r²SCAN predicts that stannite copper cobalt tin selenide (biaxially strained by +2.4% in the (110) plane, cell otherwise fixed) has a net spin moment of 0.35 Bohr magnetons per atom.